{"compound": "Ca10 Cd1 O12 Zn1", "space_group": "C2/m", "method": "revPBE+D3(BJ)", "energy of mixing from Ca5ZnO6 and Ca5CdO6 in the P2/m structure [meV/atom]": 1.731}